DFT results

gas-phase insertion WH2Cp2 + SiF2 → WH(SiHF2)Cp2
functional: ωB97X-D3(BJ)
Hirshfeld charge at the W center of the product: 0.15 e
Hirshfeld charge at the Si center of the product: 0.28 e